Computed values

Crystal  Symmetry  Case  Method  Remark  Density of states within about 0.2 eV of the Fermi level [states/eV per atom]
AlGa₂Ni₂  P3̄m1  (112̄0) facet, 8.0 Å thin film  HSE06 hybrid DFT  -  0.324
Y2ScRh3  Cmmm  -  GGA-PBEsol  doubtful  0.404
Co₃Ti₂Si  P6₃/mmc  (101̄0) facet, 8.3 Å thin film  optB88-vdW  -  1.146
InTa₄Se₄S₄  F4̄3m  (001) facet, 5.2 Å thin film  r2SCAN meta-GGA  -  0.810